Be2AsBr (No. 122), Ge dopant on an As site by r2SCAN+rVV10, against HSE06's band edges -> acceptor energy level EA measured from the top of the valence band 1.49 eV, deepest defect energy level (above the VBM or below the CBM, whichever is closer) 1.48 eV, peak position of the acceptor luminescence band 0.97 eV, classical carrier capture barrier ΔEb 0.45 eV
Cu3Sc2GaO6 (No. 193), N dopant on an O site by r2SCAN, against HSE06's band edges -> acceptor energy level EA measured from the top of the valence band 0.66 eV, deepest defect energy level (above the VBM or below the CBM, whichever is closer) 0.66 eV, peak position of the acceptor luminescence band 2.40 eV, classical carrier capture barrier ΔEb 3.54 eV
beta-tin tetraborate, N dopant on an O site by r2SCAN, against HSE06's band edges -> acceptor energy level EA measured from the top of the valence band 1.13 eV, N defect level depth (deepest level) 1.13 eV
Sr2Nb2SiO7 (No. 29), interstitial H atom by a hydrogen-like model (on r2SCAN's band mass) (remark: a hydrogen-like estimate) -> acceptor energy level EA measured from the top of the valence band 0.07 eV, deepest defect energy level (above the VBM or below the CBM, whichever is closer) 0.07 eV
K2Ba10Sb(BO3)6I (No. 140), interstitial H atom by a hydrogen-like model (on r2SCAN's band mass) (remark: a hydrogen-like estimate) -> acceptor energy level EA measured from the top of the valence band 0.06 eV, deepest defect energy level (above the VBM or below the CBM, whichever is closer) 0.06 eV
CuZnAl2Si3BN8 (No. 7), Fe dopant on an Al site by r2SCAN, against HSE06's band edges -> acceptor energy level EA measured from the top of the valence band 1.92 eV, deepest defect energy level (above the VBM or below the CBM, whichever is closer) 1.92 eV
KCl (potassium chloride) (No. 63), missing K atom by r2SCAN, against HSE06's band edges -> acceptor energy level EA measured from the top of the valence band 1.83 eV, deepest defect energy level (above the VBM or below the CBM, whichever is closer) 1.83 eV
CsMgAlTe3 (C2/c), Be on Al's site by r2SCAN+rVV10, against HSE06's band edges -> acceptor energy level EA measured from the top of the valence band 0.94 eV, deepest defect energy level (above the VBM or below the CBM, whichever is closer) 0.94 eV
ZnAlON (No. 155), Be dopant on an Al site by r2SCAN, against HSE06's band edges -> acceptor energy level EA measured from the top of the valence band 1.19 eV, deepest defect energy level (above the VBM or below the CBM, whichever is closer) 1.19 eV
KSr2Y2Ge2O8(AsO4) (No. 142), Ga dopant on a Ge site by r2SCAN, against HSE06's band edges -> acceptor energy level EA measured from the top of the valence band 1.86 eV, deepest defect energy level (above the VBM or below the CBM, whichever is closer) 1.86 eV
ordered Ga0.25Al0.75N (No. 31), C dopant on a N site by r2SCAN, against HSE06's band edges -> acceptor energy level EA measured from the top of the valence band 1.82 eV, deepest defect energy level (above the VBM or below the CBM, whichever is closer) 1.82 eV, peak position of the acceptor luminescence band 2.50 eV, classical carrier capture barrier ΔEb 2.39 eV
Mg2Al2Te2S3 (No. 164), Li dopant on a Mg site by r2SCAN+rVV10, against HSE06's band edges -> acceptor energy level EA measured from the top of the valence band 0.46 eV, deepest defect energy level (above the VBM or below the CBM, whichever is closer) 0.46 eV, peak position of the acceptor luminescence band 1.84 eV, classical carrier capture barrier ΔEb 1.28 eV
Mg2BeTe3 (No. 36), Li dopant on a Mg site by r2SCAN+rVV10, against HSE06's band edges -> acceptor energy level EA measured from the top of the valence band 0.50 eV, deepest defect energy level (above the VBM or below the CBM, whichever is closer) 0.50 eV
KAlAs2S5 (No. 1), Ge dopant on an As site by r2SCAN, against HSE06's band edges -> acceptor energy level EA measured from the top of the valence band 1.37 eV, deepest defect energy level (above the VBM or below the CBM, whichever is closer) 1.24 eV
Be2SiS2Cl4 (No. 72), Al dopant on a Si site by r2SCAN+rVV10, against HSE06's band edges (remark: relaxed again to a volume 9% smaller than its try's) -> acceptor energy level EA measured from the top of the valence band 1.45 eV, deepest defect energy level (above the VBM or below the CBM, whichever is closer) 1.45 eV, peak position of the acceptor luminescence band 2.64 eV, classical carrier capture barrier ΔEb 3.16 eV
SrBi2O4 (No. 12), Pb dopant on a Bi site by r2SCAN+rVV10, against HSE06's band edges (remark: relaxed again to a c axis 7% shorter than its try's) -> acceptor energy level EA measured from the top of the valence band 1.25 eV, deepest defect energy level (above the VBM or below the CBM, whichever is closer) 1.25 eV
wolframite-type GaTaO4 (P2/c), interstitial F by r2SCAN, against HSE06's band edges -> acceptor energy level EA measured from the top of the valence band 2.38 eV, deepest defect energy level (above the VBM or below the CBM, whichever is closer) 2.38 eV
Rb2Zn2O3 (No. 12), Li dopant on a Zn site by r2SCAN, against HSE06's band edges -> acceptor energy level EA measured from the top of the valence band 1.22 eV, deepest defect energy level (above the VBM or below the CBM, whichever is closer) 1.22 eV
Cd2ZnSe3 (Cc), As on Se's site by r2SCAN, against HSE06's band edges -> acceptor energy level EA measured from the top of the valence band 0.70 eV, deepest defect energy level (above the VBM or below the CBM, whichever is closer) 0.70 eV
Lu3As5O12 (No. 1), N dopant on an O site by r2SCAN, against HSE06's band edges -> acceptor energy level EA measured from the top of the valence band 1.73 eV, N defect level depth (deepest level) 1.73 eV
KCuZnTiS4 (No. 40), P dopant on a S site by r2SCAN, against HSE06's band edges -> acceptor energy level EA measured from the top of the valence band 0.80 eV, deepest defect energy level (above the VBM or below the CBM, whichever is closer) 0.80 eV, peak position of the acceptor luminescence band 1.70 eV, classical carrier capture barrier ΔEb 1.96 eV
ZnBeS2 (Pmc21), P on S's site by r2SCAN+rVV10, against HSE06's band edges -> acceptor energy level EA measured from the top of the valence band 1.38 eV, deepest defect energy level (above the VBM or below the CBM, whichever is closer) 1.38 eV, peak position of the acceptor luminescence band 2.67 eV, classical carrier capture barrier ΔEb 5.01 eV
LiCu2NbS4 (No. 144), Zr dopant on a Nb site by r2SCAN, against HSE06's band edges -> acceptor energy level EA measured from the top of the valence band 0.93 eV, deepest defect energy level (above the VBM or below the CBM, whichever is closer) 0.93 eV, peak position of the acceptor luminescence band 1.81 eV, classical carrier capture barrier ΔEb 15.03 eV
ordered Mg0.5Zn0.5S (No. 216), P dopant on a S site by r2SCAN, against HSE06's band edges -> acceptor energy level EA measured from the top of the valence band 1.35 eV, deepest defect energy level (above the VBM or below the CBM, whichever is closer) 1.35 eV, peak position of the acceptor luminescence band 1.69 eV, classical carrier capture barrier ΔEb 1.17 eV